Computed values

r²SCAN run on Pa-V compound Pa2V [#191] finished: volume = 20.0 Å³ per atom